Simulation summary

r2SCAN run on CuAgO (Pn-3m), disordered solid solution (remark: The cell didn't keep the structure that is given, since it was strained by 7%, so its values are those of a distorted form) finished: formation energy = -0.33 eV/atom
r2SCAN run on La2 Si2 Y1 (P4/mbm), (1 0 0) surface plane, top layer half a layer of Y, then Si finished: work function = 3.14 eV
r2SCAN with HSE06 band edges run on Al4 O15 Sr6 Y2 (C2), antisite Y on the Sr sublattice (YSr), site 2b at 0 0.94 0.5, in the growth that favours it most (remark: further charges may be stable) finished: formation energy with Fermi level at valence band top (charge +1) = -3.78 eV, formation energy with Fermi level at valence band top (charge -1) = 7.24 eV
r2SCAN with HSE06 band edges run on Ba2SrWO6 (R-3), Sr on Ba's site finished: transition level above valence band (+2/0) = 0.94 eV, transition level below conduction band (+2/0) = 3.50 eV
r2SCAN+U run on 2H-strontium nickelate, (11-20) surface plane, top layer O, then SrNiO finished: filled surface states above valence top = 0.57 eV, tensile surface stress averaged over directions = -0.4 N/m
r2SCAN with HSE06 band edges run on La2 O4 (C2/m), F-for-O substitution (FO), site 4i at 0.15 0 0.86, in equilibrium with the phases into which the crystal would decompose (remark: further charges may be stable) finished: formation energy with Fermi level at valence band top (charge -1) = 2.99 eV
r2SCAN run on Ga5 Ir1 U1 (P4/mmm), (1 1 2) surface plane, top layer 2 Ga, then UIrGa finished: tensile surface stress averaged over directions = 1.4 N/m
r2SCAN+rVV10 with HSE06 band edges run on 1T-hafnium disulfide, W-for-Hf substitution (WHf) finished: emission width at 300 K (electron capture at charge +1) = 0.36 eV
r2SCAN run on Ba1 Ni1 Si2 (Pmmn), (0 1 1) surface plane, top layer Ba, then Si finished: tensile surface stress averaged over directions = 1.0 N/m
r2SCAN+rVV10 run on rhombohedral arsenic telluride, As_Te–Te_As double antisite, charge: 0 finished: energy to exchange two nearby atoms = 0.55 eV
r2SCAN run on CaAl2O(BO3)2 (R-3c), neutral Ca vacancy, Ca-rich finished: unrelaxed formation energy = 12.35 eV, change of net moment = 2 μB
r2SCAN+rVV10 with HSE06 band edges run on Ba1 Bi2 O4 (C2/m), Sn-for-Bi substitution (SnBi), site 4i at 0.43 0 0.74 finished: emission width at 300 K (hole capture at charge -1) = 0.51 eV